Task: estimate the DFT (LDA) result for Bi1 Co1 Cu1 in No. 216 (remark: doubtful).
Answer: volume 17 Å³/atom

Task: estimate the DFT-PBEsol result for Ga2 Pd1 Sc2 in No. 127.
Answer: formation energy -0.8 eV/atom

Q: What does PET-MAD-S 1.6 (machine-learned potential) give for Mg1 Pt1 Rh1 Sc1 in No. 216 (remark: without LO-TO splitting)?
A: The highest zone-center phonon is 296 cm-1.

Task: estimate the MACE-MPA-0 (machine-learned potential) result for C1 Hf4 N4 V1 in No. 107.
Answer: shear modulus (Hill average) 138.4 GPa, Young's modulus (Hill average) 354.4 GPa, elastic constant C11 468.8 GPa, elastic constant C12 167.3 GPa, elastic constant C13 163.8 GPa and elastic constant C33 494.5 GPa

Task: estimate the DFT-PBEsol result for CaMgGe in P-62m (+2.4% uniaxial strain along [0001], other dimensions held).
Answer: computed band gap 0.0 eV

Task: estimate the DFT-r2SCAN result for Ru2 Si1 in No. 194.
Answer: volume 13 Å³/atom

Task: estimate the PET-OMAD-S (machine-learned potential) result for Ba2 Br3 I3 Pb1 in No. 174.
Answer: energy relative to the P-62m order -3.482 meV/atom

Task: estimate the HSE06+D3 result for Cd1 I3 Li1 in No. 12 (-1.6% uniaxial strain along [100]).
Answer: volume 38 Å³/atom

Task: estimate the SevenNet-l3i5 (machine-learned potential) result for LaLuAu2O6 in R32.
Answer: volume 14 Å³/atom

Q: What does HLE17 give for MgCdZn4P4 in C2/m?
A: The computed smallest direct gap is 0.765 eV.

Task: estimate the DFT-PBEsol result for As1 B4 Bi1 Sb2 in No. 38.
Answer: electron effective mass 0.31 m_e

Task: estimate the DFT-HSE06 result for Cr4 In1 Ni1 Se8 in No. 216 (remark: doubtful).
Answer: magnetic moment 0.8 μB/atom